Computed values

With PET-OMat-S (machine-learned potential), we obtain for ordered Mg0.8Zn0.2Se in R3m, No. 160 a lowest ω_opt(Γ) (< 0 if imaginary) of 31.55 cm^-1. With DFT (PBEsol), we obtain for a (0001) slab of Ta-W-Co compound Ta2WCo9 in P-3m1, No. 164 (film 12.4 angstroms in thickness) a DOS near E_F (about ±0.2 eV) of 1.258 states/eV per atom.